Simulation summary

crystal  symmetry  case  theory  remark  result
GaVO$_4$  I$\bar{4}$  conduction-band electrons  HSE06 with spin–orbit coupling  -  thermopower at 900 K for a doping level of 1e+18 cm⁻³ -730 μV/K; thermopower at 900 K for a doping level of 1e+19 cm⁻³ -532 μV/K; thermopower at 900 K for a doping level of 1e+20 cm⁻³ -335 μV/K; thermopower at 900 K for a doping level of 1e+21 cm⁻³ -153 μV/K
Cu2ZnSnSe3S  Cm  holes  r2SCAN with spin–orbit coupling  The undoped crystal's own electrons and holes change the coefficient by 10 μV/K or more up to 10¹⁹ per cm³ at 300 K, up to 10²⁰ at 600 K and up to 10²⁰ at 900 K, and the second set's often at heavier doping and lower temperature too. Those values, of which some even have their sign reversed, hang on the gap, and on giving electrons and holes the same relaxation time. r2SCAN usually makes a gap too narrow. HSE06 gives these bands a gap of 0.68 eV  thermopower at 900 K for a doping level of 1e+18 cm⁻³ -57 μV/K; thermopower at 900 K for a doping level of 1e+19 cm⁻³ -19 μV/K; thermopower at 900 K for a doping level of 1e+20 cm⁻³ 217 μV/K; thermopower at 900 K for a doping level of 1e+21 cm⁻³ 157 μV/K
gittinsite (CaZrSi$_2$O$_7$)  -  hole-type charge carriers  r2SCAN with spin–orbit coupling  -  thermopower at 900 K for a doping level of 1e+18 cm⁻³ 837 μV/K; thermopower at 900 K for a doping level of 1e+19 cm⁻³ 639 μV/K; thermopower at 900 K for a doping level of 1e+20 cm⁻³ 441 μV/K; thermopower at 900 K for a doping level of 1e+21 cm⁻³ 244 μV/K
Ag$_4$Hg$_3$Sn$_2$Se$_9$  P1  conduction-band electrons  HSE06 with spin–orbit coupling  -  thermopower at 900 K for a doping level of 1e+18 cm⁻³ -407 μV/K; thermopower at 900 K for a doping level of 1e+19 cm⁻³ -222 μV/K; thermopower at 900 K for a doping level of 1e+20 cm⁻³ -83 μV/K
La$_2$ScSbO$_7$  Imma  hole-type charge carriers  HSE06 with spin–orbit coupling  -  thermopower at 900 K for a doping level of 1e+18 cm⁻³ 750 μV/K; thermopower at 900 K for a doping level of 1e+19 cm⁻³ 552 μV/K; thermopower at 900 K for a doping level of 1e+20 cm⁻³ 356 μV/K; thermopower at 900 K for a doping level of 1e+21 cm⁻³ 172 μV/K
ZnO  R3m  conduction-band electrons  HSE06 with spin–orbit coupling  -  thermopower at 900 K for a doping level of 1e+18 cm⁻³ -460 μV/K; thermopower at 900 K for a doping level of 1e+19 cm⁻³ -266 μV/K; thermopower at 900 K for a doping level of 1e+20 cm⁻³ -104 μV/K
K$_2$BaCr$_2$O$_8$  R$\bar{3}$m  hole-type charge carriers  r2SCAN with spin–orbit coupling  -  thermopower at 900 K for a doping level of 1e+18 cm⁻³ 840 μV/K; thermopower at 900 K for a doping level of 1e+19 cm⁻³ 641 μV/K; thermopower at 900 K for a doping level of 1e+20 cm⁻³ 443 μV/K; thermopower at 900 K for a doping level of 1e+21 cm⁻³ 251 μV/K
BaGaAlS$_4$  P4/nbm  conduction-band electrons  r2SCAN with spin–orbit coupling  -  thermopower at 900 K for a doping level of 1e+18 cm⁻³ -531 μV/K; thermopower at 900 K for a doping level of 1e+19 cm⁻³ -335 μV/K; thermopower at 900 K for a doping level of 1e+20 cm⁻³ -160 μV/K
SiAsS  P-1  holes  HSE06 with spin–orbit coupling  -  thermopower at 900 K for a doping level of 1e+18 cm⁻³ 671 μV/K; thermopower at 900 K for a doping level of 1e+19 cm⁻³ 473 μV/K; thermopower at 900 K for a doping level of 1e+20 cm⁻³ 277 μV/K; thermopower at 900 K for a doping level of 1e+21 cm⁻³ 102 μV/K
NaCl-type GaN  -  hole-type charge carriers  r2SCAN with spin–orbit coupling  The undoped crystal's own electrons and holes change the coefficient by 10 μV/K or more up to 10¹⁸ per cm³ at 900 K, and the second set's often at heavier doping and lower temperature too. Those values hang on the gap, and on giving electrons and holes the same relaxation time. r2SCAN usually makes a gap too narrow. HSE06 gives these bands a gap of 1.90 eV  thermopower at 900 K for a doping level of 1e+18 cm⁻³ 735 μV/K; thermopower at 900 K for a doping level of 1e+19 cm⁻³ 666 μV/K; thermopower at 900 K for a doping level of 1e+20 cm⁻³ 469 μV/K; thermopower at 900 K for a doping level of 1e+21 cm⁻³ 274 μV/K
Y$_3$AlO$_6$  R$\bar{3}$  hole-type charge carriers  HSE06 with spin–orbit coupling  -  thermopower at 900 K for a doping level of 1e+18 cm⁻³ 811 μV/K; thermopower at 900 K for a doping level of 1e+19 cm⁻³ 613 μV/K; thermopower at 900 K for a doping level of 1e+20 cm⁻³ 415 μV/K; thermopower at 900 K for a doping level of 1e+21 cm⁻³ 220 μV/K
Al$_2$CTe  I$\bar{4}$2d  conduction-band electrons  r2SCAN with spin–orbit coupling  The undoped crystal's own electrons and holes change the coefficient by 10 μV/K or more up to 10¹⁸ per cm³ at 900 K, and the second set's often at heavier doping and lower temperature too. Those values hang on the gap, and on giving electrons and holes the same relaxation time. r2SCAN usually makes a gap too narrow. HSE06 gives these bands a gap of 1.26 eV  thermopower at 900 K for a doping level of 1e+18 cm⁻³ -480 μV/K; thermopower at 900 K for a doping level of 1e+19 cm⁻³ -302 μV/K; thermopower at 900 K for a doping level of 1e+20 cm⁻³ -135 μV/K
MgCN$_2$  P6$_3$/mmc  conduction-band electrons  HSE06 with spin–orbit coupling  -  thermopower at 900 K for a doping level of 1e+18 cm⁻³ -723 μV/K; thermopower at 900 K for a doping level of 1e+19 cm⁻³ -525 μV/K; thermopower at 900 K for a doping level of 1e+20 cm⁻³ -329 μV/K; thermopower at 900 K for a doping level of 1e+21 cm⁻³ -152 μV/K
K2SO4  Pnma  electrons  r2SCAN with spin–orbit coupling  -  thermopower at 900 K for a doping level of 1e+18 cm⁻³ -552 μV/K; thermopower at 900 K for a doping level of 1e+19 cm⁻³ -355 μV/K; thermopower at 900 K for a doping level of 1e+20 cm⁻³ -171 μV/K
cubic Rb$_2$Se  -  hole-type charge carriers  HSE06 with spin–orbit coupling  The holes are so heavy that they may hop rather than move in bands, which the calculation assumes  thermopower at 900 K for a doping level of 1e+18 cm⁻³ 856 μV/K; thermopower at 900 K for a doping level of 1e+19 cm⁻³ 658 μV/K; thermopower at 900 K for a doping level of 1e+20 cm⁻³ 460 μV/K; thermopower at 900 K for a doping level of 1e+21 cm⁻³ 262 μV/K
NbAs$_2$  C2/m  hole-type charge carriers  r2SCAN with spin–orbit coupling  The undoped crystal's own electrons and holes change the coefficient by 10 μV/K or more up to 10²⁰ per cm³ at 300 K, up to 10²¹ at 600 K and up to 10²¹ at 900 K, and the second set's often at heavier doping and lower temperature too. Those values, of which some even have their sign reversed, hang on the overlap, and on giving electrons and holes the same relaxation time. r2SCAN can close a real gap. HSE06 gives these bands no gap  thermopower at 900 K for a doping level of 1e+18 cm⁻³ -20 μV/K; thermopower at 900 K for a doping level of 1e+19 cm⁻³ -18 μV/K; thermopower at 900 K for a doping level of 1e+20 cm⁻³ -3 μV/K; thermopower at 900 K for a doping level of 1e+21 cm⁻³ 71 μV/K